rev-vdW-DF2 run on CCHCCHC adsorbed on Ru(10-11) finished: shortest C-Ru distance (adsorbate C, surface Ru) = 2.04 angstrom, longest intra-adsorbate C-C bond length = 1.48 angstrom, C–H bond length in the adsorbate = 1.10 angstrom